Simulation summary

Formula & Space group & System & Method & Remark & Result \\
\hline
gaseous SeCl4 & - & name: selenium tetrachloride & G0W0@ωB97X-D3(BJ)//ωB97X-D3(BJ) & - & binding energy of occupied level 1 (counted from the highest, with levels of like energy grouped) 10.5 eV; binding energy of occupied level 2 (counted from the highest, with levels of like energy grouped) 11.2 eV; binding energy of occupied level 3 (counted from the highest, with levels of like energy grouped) 11.4 eV; binding energy of occupied level 4 (counted from the highest, with levels of like energy grouped) 12.9 eV; binding energy of occupied level 5 (counted from the highest, with levels of like energy grouped) 13.4 eV; binding energy of occupied level 6 (counted from the highest, with levels of like energy grouped) 13.7 eV \\
amorphous Ga-Zn oxide (Ga:Zn = 2:1) & - & O atom (bonded to 3 Ga; 3.10 Å from the defect) at an O vacancy with one H 2.6 Å away (charge -1; as H on metal; the missing O was bonded to 3 Ga; the metals nearest to the vacant site are Ga at 1.4 Å, Ga at 1.6 Å, Ga at 2.2 Å, Ga at 3.4 Å and Zn at 3.4 Å) & DFT-r2SCAN & such values missed their lab check; a learned potential made the glass; metals trap two of the electrons & quadrupole coupling C_Q of ¹⁷O 6.03 MHz; field-gradient asymmetry η 0.16 \\
wurtzite ZnS containing 25 at.% calcium relative to total cations & - & stress-free, single Zn36Ca12S48 special quasirandom structure, collective polarization reversal through the hexagonal-BN-like intermediate & HSE06 on r²SCAN+rVV10 geometries & - & computed band gap (at the transition state) 2.83 eV \\
Si vacancy near the interface of nitrided SiO2 on Si0.75Ge0.25(110) strained to Si & - & Si0.75Ge0.25 side of interface 1, d = 2.7 Å, NN = 2 Ge + 2 Si & HISS & one site in one model; a nearby site is lower; a lower state of another sort isn't counted; the defect moves or rebonds away from this site; includes a wider rearrangement of the stack; its rebonding leaves an atom further out short of a bond; not converged with the cell's size; the same calculation in HSE06 missed its lab check & transition level above valence band of Si0.75Ge0.25 (+1/0) 0.39 eV \\
Mg3CdTe4 & P-43m & Ca on Mg's site, an ordered alloy & DD-RSH-CAM & a charge may not be stable; a further charge may be stable & highest stable charge 2 e; lowest stable charge 0.00 e \\
amorphous form of Ga2O3 & - & Ga atom (bonded to 5 O; to 4 O without the defect; 3.53 Å from the defect) at interstitial H (charge -1; as H on metal; nearest metals Ga at 1.5 Å, Ga at 2.4 Å, Ga at 3.1 Å, Ga at 3.2 Å and Ga at 3.3 Å) & DFT-r2SCAN & such values missed their lab check; a learned potential made the glass; usually not the lowest form at this charge & quadrupole coupling C_Q of ⁷¹Ga -14.4 MHz; field-gradient asymmetry η 0.49 \\
AsH3 on Si(111) whose top Si atoms each carry one Cl & - & molecular adsorption, coverage 0.87 nm⁻² & r²SCAN+rVV10 & - & net Bader charge on the adsorbate 0.01 e; vacuum level shift on adsorption -0.01 eV \\
the gas-phase dissociation Ni(C2H4)(CO)2 → Ni(C2H4)(CO) + CO & - & - & CCSD(T)//ωB97X-D3(BJ) & not checked against measurements; some of this molecule's thresholds have a large triples correction & bond dissociation energy at 0 K 1.64 eV \\
HCOOH(ads) on C6H6-precovered Mo(110) with a C6H6 areal density of 1.7 × 10^14 cm⁻² & - & 1.75 nm² of surface per periodic cell & optB88-vdW//rev-vdW-DF2 & the same calculation in rev-vdW-DF2 missed its lab check on clean surfaces & adsorption energy (negative if bound) -1.72 eV \\
clean GaAs(110) surface after uptake of 3.0 Cl atoms/nm² & - & removal of one surface atom as GaCl3(g), simulation cell with a 1.35 nm² cross-section parallel to the surface & HSE06//r²SCAN+rVV10 & not checked against measurements; a rebuilt layer, which a real surface needn't reach; an upper bound & removal energy (at the easiest site found, with any ligands taken from the surface) 3.84 eV \\
step MoF6* + H* -> MoF5* + HF* on Si-terminated tetragonal MoSi2(112) at 7.3 H per nm² precoverage & - & 1.24 nm² of surface per periodic cell & harmonic transition-state theory on rev-vdW-DF2 & this method missed its lab check on clean surfaces' barriers; the layer rearranges into a higher form than its reference, and a lower one may exist; a ligand has nearly left the adsorbed molecule; a lower path, on which other bonds change too, may exist; may be too fast, as any rise to the separated fragments isn't counted & log10 of the forward rate constant in s⁻¹ (200 °C, per site at unit coverages) -12.9; log10 of the forward rate constant in s⁻¹ (300 °C, per site at unit coverages) -8.2; log10 of the forward rate constant in s⁻¹ (400 °C, per site at unit coverages) -4.8 \\
ordered GeSe0.75S0.25 & P-1, triclinic & Ta(Ge) defect, ordered alloy, Wyckoff 2i, site coordination 1 S + 2 Se, d_avg = 2.53 Å & r²SCAN+rVV10 & the spin is unsure & unpaired electrons (charge +3) 0.0; unpaired electrons (charge +2) 1; unpaired electrons (charge +1) 2; unpaired electrons (charge 0) 3; unpaired electrons (charge -1) 2; unpaired electrons (charge -2) 1 \\
aqueous-phase Sc–N bond scission by HF + H3O⁺ in the ScN model cluster Sc(OH)2(H2O)-NHSc(OH)2(H2O) & - & 3 more waters included explicitly, 1 mol dm⁻³ etchant with its components already associated, metal first takes up the new ligand & ωB97M-V/SMD//B3LYP-D4 & this method missed its lab check; includes the metal's uptake of water; the metal may hold too few waters; forms with a further bridge, which can be much lower, were left out & Gibbs energy of the first transition state relative to the separated reactants (Sc-F forms, 25 °C) -144.2 kJ/mol; Gibbs energy of the intermediate relative to the separated reactants (with the bond whole and a new group other than water on the metal, 25 °C) -206.4 kJ/mol; Gibbs energy of the second transition state relative to the separated reactants (Sc-N breaks and H transfer, 25 °C) -152.5 kJ/mol; Gibbs energy of the product complex relative to the separated reactants (25 °C) -273.0 kJ/mol \\
C/NbSi2(10-12) (adatom, Si-terminated surface, preadsorbed O at 11.7 nm⁻²) & - & 1.53 nm² of surface per periodic cell & rev-vdW-DF2 & the surface itself rearranges; the layer has a lower arrangement that the search missed; may include a further rebuilding of the surface & net Bader charge on the adsorbate -2.00 e; work function change on adsorption 0.14 eV; highest harmonic wavenumber of the adsorbate 761 cm-1 \\
InP & - & Be(In)-O(P) associate, charge 0, C3v symmetry, local vibrational mode: the 2nd highest of 8, 2-fold degenerate & DFT-r2SCAN & - & share of the mode's kinetic energy (on the defect's O) 0.92 \\
the third intermediate in the aqueous cleavage of the Si-N bond of Si(NHSiH3)F2-NHSiH3 (a cluster model of silicon nitride) by HF & - & 3 further explicit waters, etchant at 1 mol/L, associative path; at this point: adduct & ωB97M-V/SMD//B3LYP-D4 & - & Si-N Wiberg bond order (bond to the leaving group) 0.44; intrinsic atomic orbital charge on the central Si 1.90 e; intrinsic atomic orbital charge on the leaving N -0.93 e; Si-O Wiberg bond order (new bond) 0.41 \\
terbium-doped tetragonal ZrO2 (space group P42/nmc) with Tb on 6.25% of its cation sites and compensating vacancies on 1.56% of its O sites & - & fully relaxed Zr30Tb2O63 supercell, one special quasi-random structure & DFT (LDA) & the same calculation in r2SCAN+rVV10 missed its lab check & energy relative to the polar Pca21 phase -23.3 meV per formula unit \\
TaN & P-62m, hexagonal & interstitial sodium diffusion & RPBE on r²SCAN geometries & not checked against measurements & migration barrier (within the (001) plane) 1.30 eV; migration barrier (in all three dimensions) 1.52 eV \\
the reaction SiH2F* → SiHF* + H* on Pt(111) & - & - & optB88-vdW//rev-vdW-DF2 & the same calculation in rev-vdW-DF2 missed its lab check; the saddle is mainly another motion than the bond's breaking & activation barrier from the adsorbed reactant 0.04 eV \\
MgO & - & Li(Mg)-N(O) associate, charge +3, Cs symmetry, local vibrational mode: the 3rd highest of 3, shared by the defect's Li and N & DFT-r2SCAN & its lab check passed, but had no case like this & isotope shift of the harmonic wavenumber (¹⁵N in place of ¹⁴N at the defect's N) -4.7 cm-1; isotope shift of the harmonic wavenumber (⁶Li in place of ⁷Li at the defect's Li) 43.0 cm-1 \\
SiO2(101) surface in the α-cristobalite phase with a silanol number of 4.9 OH/nm² (single silanols) & - & etch step (*NH)SiF2(CH3) + H2O(g) → *NH2 + SiF2(CH3)(OH)(g) (H2O breaking the last Si-N back bond), computational cell spanning 1.63 nm² in the surface plane & rev-vdW-DF2//r²SCAN+rVV10 & not checked against measurements & adsorption energy before reaction (negative if bound) -0.64 eV; reaction energy (from the separated reactants to the separated products) -0.25 eV; reaction energy (from the separated reactants to the adsorbed products, before desorption) -0.66 eV; desorption energy of the gaseous product 0.41 eV \\
Al3Ru2 & I4/mmm, tetragonal & Ge(Ru) defect & DFT-r2SCAN & - & magnetic moment of Ge 0 μB; relaxation volume 5.2 Å³; shortest Ge-Al distance 2.67 Å; shortest Ge-Ru distance 2.75 Å \\
GaCl2(H2O)-NHGa(OH)2(H2O)(aq) & - & starting structure, before any attack on the bond at the dash & B3LYP-D4/C-PCM & - & Ga-N distance (bond to the leaving group) 1.967 Å \\
C & Fd-3m, cubic & Hf(C) defect, charge -1, spin 1/2, about D2d symmetry, nucleus: C with 4 C at 1.54 to 1.57 Å, 2.96 Å from the atom with the most spin, mean of 8 alike & DFT-HSE06 & - & isotropic ¹³C hyperfine coupling a 8.40 MHz; axial ¹³C hyperfine coupling b (A∥ = a + 2b) 0.36 MHz; net spin on the atom (in its Voronoi cell) 0.010 electrons; net s spin on the atom (in its PAW sphere) 0.001 electrons \\
gas-phase dissociative ionization e⁻ + SnMe3(OSiH3) → SnMe3⁺ + SiH3O + 2 e⁻ & - & - & CCSD(T)//ωB97X-D3(BJ) & not checked against measurements & thermochemical threshold energy at 0 K 10.88 eV \\
amorphous InGaZnO4 with a surface OH density of 6.9 nm⁻² & - & band of the bend of OH bonded to Ga and In (mixed with the bend of OH bonded to two Zn; the 3rd highest in wavenumber of 4 such; one mode per cell) at the reacting site before the step O-H* + WF6 → O-WF5* + HF, cell covering 1.2 square nanometres & DFT-PBEsol & not checked against measurements; one small patch, and a learned potential made the glass & infrared intensity (per cell, field normal to the surface) 0.7 km/mol \\
vapor-phase ligand metathesis of RhHCl2 with AlH3 giving RhH2Cl and AlH2Cl & - & - & collision theory for hard spheres 5 Å across & not checked against measurements; no saddle was found, and the real rate may be far lower; needs a change of spin, so may be far slower & log10 of an upper bound on the rate constant in cm³ molecule⁻¹ s⁻¹ (100 °C, singlet path, high-pressure limit) -9.4; log10 of an upper bound on the rate constant in cm³ molecule⁻¹ s⁻¹ (200 °C, singlet path, high-pressure limit) -9.3; log10 of an upper bound on the rate constant in cm³ molecule⁻¹ s⁻¹ (300 °C, singlet path, high-pressure limit) -9.3; log10 of an upper bound on the rate constant in cm³ molecule⁻¹ s⁻¹ (400 °C, singlet path, high-pressure limit) -9.2 \\
Si-O hydrolysis of SiF3-OSn(OH)3(aq) by H2O (Sn silicate cluster) & - & associative mechanism, in pure water, 3 extra water molecules treated explicitly & PBE0-D3(BJ)/SMD//B3LYP-D4 & this method missed its lab check; the change with temperature is unreliable; the metal has fewer neighbors than in many solids, so may react far more easily than its film; the metal may hold too few waters; forms with a further bridge, which can be much lower, were left out & log10 of the Eyring rate per bond in s⁻¹ (80 °C, in pure water) 6.8; log10 of the Eyring rate per bond in s⁻¹ (160 °C, in pure water) 7.6 \\
gas-phase dissociation TeCl(NHtBu)⁺ → TeCl⁺ + NHtBu & - & - & ωB97M-V//ωB97X-D3(BJ) & not checked against measurements; the ion is at best metastable & dissociation energy at 0 K 3.27 eV \\
argutite (GeO2) & - & V(Ge) defect, overall spin moment 2 μB when the defect charge is 0, 1 μB when it is -1 & DFT-r2SCAN & the same atoms are lower as another defect; the spin is unsure; such energies were too low in their lab check & vertical emission energy if radiative (electron capture at charge 0) 0.67 eV; vertical photoionization energy (electron release from charge -1) 2.41 eV; vertical emission energy if radiative (hole capture at charge -1) 0.09 eV; vertical photoionization energy (hole release from charge 0) 1.84 eV \\
step WOF4* + H* -> WOF3* + HF* on Si-terminated tetragonal WSi2(112) at 7.2 H per nm² precoverage & - & 1.24 nm² of surface per periodic cell & harmonic transition-state theory on RPBE//rev-vdW-DF2 & the layer rearranges into a higher form than its reference, and a lower one may exist; may be too fast, as any rise to the separated fragments isn't counted & log10 of the forward rate constant in s⁻¹ (200 °C, per site at unit coverages) -3.1; log10 of the forward rate constant in s⁻¹ (300 °C, per site at unit coverages) -0.2; log10 of the forward rate constant in s⁻¹ (400 °C, per site at unit coverages) 1.8 \\
SiH3Cl* on acac-precovered NiSi(111) (mixed Ni–Si termination, 1.9 acac ligands/nm²) & - & 1.54 nm² cell, acac: acetylacetonate & rev-vdW-DF2 & - & Si-H bond length within the adsorbate 1.49 Å; Si-Cl bond length within the adsorbate 2.09 Å \\